Simulation summary

harmonic transition-state theory on optB88-vdW//rev-vdW-DF2 run on loss of one H atom from adsorbed CH3CH(CH3)OH to the Ru(0001) surface, leaving CH3CH(CH2)OH* and H*, at a fluorine precoverage of 11.8 atoms per nm², 1.02 nm² of surface per periodic cell (remark: the same calculation in rev-vdW-DF2 missed its lab check on clean surfaces' barriers; the barrier may be too high, as the path starts above the reactants' lowest state; any barrier to entering the layer is left out; may be too fast, as any rise to the separated fragments isn't counted) finished: log10 of the reaction probability per collision from the gas (300 °C, if the layer doesn't block it) = -4.4
harmonic transition-state theory on rev-vdW-DF2 run on reaction Nb(CH3)3Cl2* → Nb(CH3)3Cl* + Cl* on Si-terminated NbSi2(10-12) precovered with 3.3 N(CH3)2 per nm², 1.53 nm² of surface per periodic cell (remark: this method missed its lab check on clean surfaces' barriers; the surface itself rearranges; the search may have missed a lower arrangement of the layer; may be too fast, as any rise to the separated fragments isn't counted) finished: log10 of the reaction probability per collision from the gas (300 °C, if the layer doesn't block it) = -3.0
harmonic transition-state theory on optB88-vdW//rev-vdW-DF2 run on the reaction (CH3)2NNH2* → CH3N(CH2)NH2* + H* on Mo(110) precovered with 1.1 PhMe per nm², 1.75 nm² cell (remark: the same calculation in rev-vdW-DF2 missed its lab check on clean surfaces' barriers; any barrier to entering the layer is left out; may be too fast, as any rise to the separated fragments isn't counted) finished: log10 of the reaction probability per collision from the gas (300 °C, if the layer doesn't block it) = 0.0
harmonic transition-state theory on RPBE//rev-vdW-DF2 run on reaction RhCp(CO)2* → Rh(cyclo[CCHCHCHCH])(CO)2* + H* on Rh(100) finished: log10 of the reaction probability per collision from the gas (300 °C) = 0.0
harmonic transition-state theory on RPBE//rev-vdW-DF2 run on *Ir(CH2CHCH2)3 → *Ir(CH2CHCH2)2(CH2CHCH) + *H on NH*-precovered Ir(111), 5.6 NH* nm⁻², 1.61 nm² of surface per periodic cell (remark: the layer has a lower arrangement that the search missed; the search may have missed a lower arrangement of the layer; may be too fast, as any rise to the separated fragments isn't counted) finished: log10 of the reaction probability per collision from the gas (300 °C, if the layer doesn't block it) = -18.4
harmonic transition-state theory on r²SCAN+rVV10//rev-vdW-DF2 run on elementary reaction SiHCl3* → SiCl3* + H* on Si-terminated MoSi2(112) (tetragonal phase) at a preadsorbed Si coverage of 16.9 nm⁻², 1.24 nm² of surface per periodic cell (remark: the same calculation in rev-vdW-DF2 missed its lab check on clean surfaces' barriers; the layer has a lower arrangement that the search missed; the surface itself rearranges; counts from the reactant's rearranged layer; may be too fast, as any rise to the separated fragments isn't counted) finished: log10 of the reaction probability per collision from the gas (300 °C) = -3.7
harmonic transition-state theory on r²SCAN+rVV10//rev-vdW-DF2 run on the reaction SiH3Cl* → SiH2Cl* + H* on Si-terminated MnP-type RhSi(011) (axes b < a < c) precovered with 15.2 F per nm², 1.58 nm² cell (remark: the same calculation in rev-vdW-DF2 missed its lab check on clean surfaces' barriers; the layer has a lower arrangement that the search missed; the surface itself rearranges; counts from the reactant's rearranged layer; the top may be too high, as its layer is in a higher form than the reactant's; may include a further rebuilding of the surface; the layer is metastable; a lower path, on which other bonds change too, may exist; only an estimate, as no saddle converged; may be too fast, as any rise to the separated fragments isn't counted; a reactant or product has no intact minimum) finished: log10 of the reaction probability per collision from the gas (300 °C, if the layer doesn't block it) = -17.0
harmonic transition-state theory on rev-vdW-DF2 run on reaction AlH(CH3)2* → AlH(CH3)* + CH3* on the Al/Ni termination of NiAl(110) precovered by Cp at 2.4 per nm², 1.64 nm² of surface per periodic cell (remark: this method missed its lab check on clean surfaces' barriers; the search may have missed a lower arrangement of the layer; any barrier to entering the layer is left out) finished: log10 of the reaction probability per collision from the gas (300 °C, if the layer doesn't block it) = 0.0
harmonic transition-state theory on RPBE//rev-vdW-DF2 run on AlH2(Me-amd)* decomposition to AlH2* and Me-amd* on Cu(111), Me-amd: N,N'-dimethylacetamidinate (remark: DFT didn't follow the whole path) finished: log10 of the reaction probability per collision from the gas (300 °C) = -15.7
harmonic transition-state theory on r²SCAN+rVV10//rev-vdW-DF2 run on the reaction SiCl4* → SiCl3* + Cl* on Si-terminated tetragonal WSi2(112) precovered with 14.5 Si per nm², 1.24 nm² cell (remark: the same calculation in rev-vdW-DF2 missed its lab check on clean surfaces' barriers; the search may have missed a lower arrangement of the layer; the saddle is mainly another motion than the bond's breaking) finished: log10 of the reaction probability per collision from the gas (300 °C) = -4.4
harmonic transition-state theory on r²SCAN+rVV10//rev-vdW-DF2 run on the reaction Ni(iPr-dad)2* → Ni(iPr-dad)* + iPr-dad* on Ni/Si-terminated NiSi(111) precovered with 1.3 N(CH3)2 per nm², 1.54 nm² cell, iPr-dad: 1,4-diisopropyl-1,4-diazabutadiene (remark: the same calculation in rev-vdW-DF2 missed its lab check on clean surfaces' barriers; the barrier may be too high, as the path starts above the reactants' lowest state; any barrier to entering the layer is left out; DFT didn't follow the whole path; may be too fast, as any rise to the separated fragments isn't counted) finished: log10 of the reaction probability per collision from the gas (300 °C, if the layer doesn't block it) = 0.0
harmonic transition-state theory on optB88-vdW//rev-vdW-DF2 run on reaction Ni(CH2CHCH2)(Cp)* → Ni(cyclo[CCHCHCHCH])(CH2CHCH2)* + H* on Ni-terminated δ-Ni2Si(100) (axes b < a < c) precovered with 5.7 CH3 per nm², 1.05 nm² of surface per periodic cell (remark: the same calculation in rev-vdW-DF2 missed its lab check on clean surfaces' barriers; the layer rearranges into a higher form than its reference, and a lower one may exist; the barrier may be too low, as DFT didn't follow the whole path; any barrier to entering the layer is left out; may be too fast, as any rise to the separated fragments isn't counted) finished: log10 of the reaction probability per collision from the gas (300 °C, if the layer doesn't block it) = -1.8